First-principles data

## NH<sub>2</sub>/H-terminated AlN(10-10) (NH<sub>2</sub> on every top Al, H on every top N) with 6.5 NH<sub>2</sub> nm⁻² exchanged for Br, cell area 0.93 nm²
r2SCAN+rVV10 results
remark: from a provisional projection
mean ICOHP of the intact Al–N back bonds before modification, for surface Al bonded to 1 Br of the added atoms: -5.41 eV
⟨ICOHP⟩ of intact Al–N backbonds, after modification, surface Al with 1 added Br: -5.31 eV